Computed values

We ran r²SCAN on Mg3Ga9As11 (space group R3m) and found that its enthalpy of formation is -0.5 eV per atom.
When PbO (space group P6_3mc) is calculated with r²SCAN, the magnetic moment per atom is 0.0 Bohr magnetons per atom.
When Ba3(AsO4)2 (space group R-3m) is calculated with HSE, the calculated E_gap is 6.3 eV.
When orthorhombic inverse perovskite Ca3GeO (space group Pnma) is calculated with HSE, the magnetic moment per atom is 0.0 Bohr magnetons per atom.